Relaxed structures from a DFT study of the reaction Ni(CH2CHCH2)(Cp)* → Ni(CH2CHCH2)* + (Cp)* on Ni/Si-terminated NiSi(111) precovered with 5.2 Cl per nm²

They can include metastable forms and reference structures, such as a clean host or a free molecule. Learned potentials proposed many of the starting structures, and made any amorphous part.

A slab (Cl6Ni42Si48), relaxed in rev-vdW-DF2 with the first 51 atoms held:
96
Lattice="12.2077 0 0 -3.6401 9.4845 0 0 0 27.5" pbc="T T F"
Si 10.925 0.632 6
Si 5.643 3.794 6
Si 0.36 6.955 6
Ni 10.224 2.833 6.214
Ni 4.942 5.995 6.214
Ni -0.341 9.156 6.214
Si 5.426 0.475 6.349
Si 0.144 3.637 6.349
Si 7.069 6.798 6.349
Si 1.746 1.488 6.425
Si 8.671 4.65 6.425
Si 3.389 7.811 6.425
Ni 3.874 2.291 6.56
Ni -1.409 5.453 6.56
Ni 5.516 8.614 6.56
Si 8.455 1.331 6.774
Si 3.172 4.492 6.774
Si -2.11 7.654 6.774
Ni 6.365 2.25 7.511
Ni 1.083 5.412 7.511
Ni 8.008 8.573 7.511
Ni -0.119 1.743 7.78
Ni 6.806 4.905 7.78
Ni 1.523 8.066 7.78
Si 9.998 2.662 8.517
Si 4.716 5.824 8.517
Si -0.567 8.985 8.517
Ni 2.372 1.702 8.731
Ni 9.297 4.863 8.731
Ni 4.015 8.025 8.731
Si 6.102 0.357 8.942
Si 4.499 2.505 8.866
Si 0.82 3.518 8.942
Si -0.783 5.667 8.866
Si 7.745 6.68 8.942
Si 6.142 8.828 8.866
Ni 8.229 1.16 9.077
Ni 2.947 4.321 9.077
Ni -2.336 7.483 9.077
Si 0.603 0.2 9.291
Si 7.528 3.361 9.291
Si 2.246 6.522 9.291
Ni 10.721 1.119 10.028
Ni 5.438 4.28 10.028
Ni 0.156 7.441 10.028
Ni 4.236 0.612 10.296
Ni -1.046 3.773 10.296
Ni 5.879 6.934 10.296
Si 2.147 1.531 11.033
Si 9.072 4.692 11.033
Si 3.789 7.854 11.033
Ni 6.707 0.569 11.201
Ni 1.402 3.744 11.277
Ni 8.368 6.9 11.268
Si 8.847 1.333 11.407
Si 3.562 4.51 11.433
Si -0.095 5.562 11.378
Si -1.7 7.688 11.4
Si 6.808 8.714 11.397
Si 5.142 2.388 11.481
Ni 0.402 0.028 11.624
Ni 7.302 3.166 11.565
Ni 2.054 6.363 11.582
Si 6.623 5.376 11.749
Si -0.299 2.207 11.786
Si 1.311 8.558 11.776
Ni 9.769 3.101 12.554
Ni 4.497 6.31 12.633
Ni -0.845 9.433 12.707
Ni -1.923 5.743 12.82
Ni 4.915 8.903 12.817
Ni 3.236 2.624 12.877
Si 6.565 0.368 13.555
Ni 0.533 5.693 13.554
Si 8.246 6.54 13.641
Ni 7.353 8.741 13.564
Ni 5.762 2.542 13.675
Si 7.9 3.202 13.922
Si -0.76 3.955 13.87
Ni 6.487 4.998 13.929
Ni 1.156 8.209 13.933
Si 9.427 1.142 14.024
Ni -0.608 1.716 13.961
Si 4.307 4.364 13.975
Si 2.651 6.332 13.983
Si -2.735 9.161 13.97
Si -1.022 7.346 14.239
Si 4.187 0.986 14.273
Si 1.848 3.918 14.324
Si 5.862 7.236 14.256
Cl 0.669 0.914 15.755
Cl 2.382 7.421 15.859
Cl 4.037 1.052 16.349
Cl -1.295 7.108 16.324
Cl 5.659 7.323 16.329
Cl 1.822 3.847 16.437
